{"formula": "cubic PdNa6I6Br2", "sg": "#225", "xc": "r²SCAN+rVV10", "mass density [g/cc]": 4.08, "E_hull (compound itself excluded from the hull) [meV atom⁻¹]": 58, "E_coh per atom [eV/atom]": 2.79}
{"formula": "Cs2InBi", "sg": "Ibca", "xc": "r2SCAN meta-GGA", "mass density [g/cc]": 5.02, "E_hull (compound itself excluded from the hull) [meV atom⁻¹]": 75, "E_coh per atom [eV/atom]": 1.93}
{"formula": "CrFeBe4", "sg": "F-43m", "xc": "r2SCAN meta-GGA", "mass density [g/cc]": 4.43, "E_hull (compound itself excluded from the hull) [meV atom⁻¹]": 117, "E_coh per atom [eV/atom]": 4.02, "Fermi-level density of states [per eV per atom]": 0.38}
{"formula": "monoclinic AlGa2Te3", "sg": "#8", "xc": "r²SCAN+rVV10", "mass density [g/cc]": 4.94, "E_coh per atom [eV/atom]": 3.32}
{"formula": "tetragonal ThO2", "sg": "#129", "experimental value": "ThO2 (Fm-3m): cohesive energy 8.022 eV per atom (heats of formation); ThO2 (face-centered cubic, Fm-3m): density 10 g/cm³ (298 K, x-ray)", "xc": "r2SCAN meta-GGA", "mass density [g/cc]": 10.47, "E_hull (compound itself excluded from the hull) [meV atom⁻¹]": 222, "E_coh per atom [eV/atom]": 7.82}
{"formula": "orthorhombic Mo2SrO4", "sg": "#63", "xc": "r²SCAN+U", "mass density [g/cc]": 6.41, "E_hull (compound itself excluded from the hull) [meV atom⁻¹]": 45}
{"formula": "hexagonal PdMn2Te3", "sg": "#187", "xc": "r²SCAN+rVV10", "mass density [g/cc]": 7.15, "E_hull (compound itself excluded from the hull) [meV atom⁻¹]": 42, "E_coh per atom [eV/atom]": 3.60, "Fermi-level density of states [per eV per atom]": 0.19}
{"formula": "monoclinic Ta2ZrZnO8", "sg": "#3", "xc": "r2SCAN meta-GGA", "mass density [g/cc]": 7.68, "E_hull (compound itself excluded from the hull) [meV atom⁻¹]": 7, "E_coh per atom [eV/atom]": 6.84}
{"formula": "Zr2RhCd", "sg": "Fm-3m", "xc": "r2SCAN meta-GGA", "mass density [g/cc]": 8.46, "E_coh per atom [eV/atom]": 4.78, "Fermi-level density of states [per eV per atom]": 1.01}
{"formula": "cubic TaB", "sg": "#225", "experimental value": "TaB (orthorhombic, Cmcm): density 14.19 g/cm³ (theoretical density)", "xc": "r²SCAN+rVV10", "mass density [g/cc]": 13.30, "E_coh per atom [eV/atom]": 8.05, "Fermi-level density of states [per eV per atom]": 0.155}
{"formula": "tetragonal CoCu2Ba2O2S2", "sg": "#139", "xc": "r2SCAN meta-GGA", "mass density [g/cc]": 5.95, "E_hull (compound itself excluded from the hull) [meV atom⁻¹]": 90, "E_coh per atom [eV/atom]": 4.67}
{"formula": "tetragonal Pt2IrHf6", "sg": "#139", "xc": "r2SCAN meta-GGA", "mass density [g/cc]": 16.02, "E_coh per atom [eV/atom]": 7.06, "Fermi-level density of states [per eV per atom]": 0.55}